First-principles data

We ran PBE on ScCu2InO4 (P2/m) (+1% biaxial strain in the (001) plane) and found that its longest In–neighbour distance in the first coordination sphere is 2.241 Å and its (001) out-of-plane strain is -0.605 %. When InB3N3Sb (Pmm2) (at 6 GPa) is calculated with PBE+D3(BJ), the longest In–neighbour distance in the first coordination sphere is 2.241 Å and the volume change is -22.70 %. We ran r2SCAN on ordered Sc₀.₅In₀.₅N (C2/m) (+4.5% (001) biaxial strain) and found that its longest In–neighbour distance in the first coordination sphere is 2.469 Å and its (001) out-of-plane strain is -3.298 %. We ran PBEsol on Sc2InN3 (C2/m) (+1.5% uniaxial strain along [001]) and found that its longest In–neighbour distance in the first coordination sphere is 2.350 Å and its mean transverse strain ε_trans is -0.327 %. We ran PBEsol on ordered In₀.₈Al₀.₂As (Cm) (uniaxial strain ε = +1.5% along [010]) and found that its longest In–neighbour distance in the first coordination sphere is 2.646 Å and its mean transverse strain ε_trans is -0.426 %. We ran PBEsol on NaInI₂O₆ (Pc) (-1.5% (001) biaxial strain) and found that its longest In–neighbour distance in the first coordination sphere is 2.170 Å and its (001) out-of-plane strain is 1.111 %. When In₂AlAs₃ (Pm) (uniaxial strain ε = +1.2% along [100]) is calculated with r2SCAN, the longest In–neighbour distance in the first coordination sphere is 2.665 Å and the mean transverse strain ε_trans is -0.310 %. We ran r2SCAN on Ag2Cu3InSn2 (Pm) (at 4.5 GPa) and found that its longest In–neighbour distance in the first coordination sphere is 3.068 Å and its volume change is -4.567 %. We ran PBE on InNbS4 (Cmmm) (at 8 GPa) and found that its longest In–neighbour distance in the first coordination sphere is 2.481 Å and its volume change is -9.613 %. When Zr₄Co₂In₅ (P2/m) (+1.5% (001) biaxial strain) is calculated with PBEsol, the longest In–neighbour distance in the first coordination sphere is 3.303 Å and the (001) out-of-plane strain is -1.074 %. We ran PBE on In₂GaNAs₂ (Imm2) (+0.8% (010) biaxial strain) and found that its longest In–neighbour distance in the first coordination sphere is 2.202 Å and its (010) out-of-plane strain is -0.476 %. When ordered In₀.₂₅Ga₀.₇₅Se (Cm) (uniaxial strain ε = +1.5% along [100]) is calculated with PBE+D3(BJ), the longest In–neighbour distance in the first coordination sphere is 2.633 Å and the mean transverse strain ε_trans is -0.181 %.